DFT results

Within DFT-PBEsol, Mn_Cu in stannite Cu₂CoSnS₄ (1 in every 8 substituted) (remark: doubtful: the moment doesn't fit the electron count, so bands are partly filled on this k-mesh) is found to have a net spin magnetization integrated over the cell of 4.533 μ_B and a maximum site-projected spin moment of 3.844 μ_B.
Within TM, Ge_B (site 2 of 2) in Ca₄LuB₃O₁₀ (Cm, No. 8) (1 in every 6 substituted) is found to have a net spin magnetization integrated over the cell of 1 μ_B and a maximum site-projected spin moment of 0.294 μ_B.